First-principles data

When trigonal Pd4Cu3Al2 in P-3m1, #164 is calculated with r²SCAN+SOC, the density of states within about 0.2 eV of the Fermi level is 0.199 states/eV per atom.

When a substitutional gallium impurity at the molybdenum site in A15 Mo3Al in Pm-3n, #223 (site fraction 1/24) is calculated with r²SCAN+D3(BJ)-ATM, the density of states within about 0.4 eV of the Fermi level is 0.478 states/eV per atom.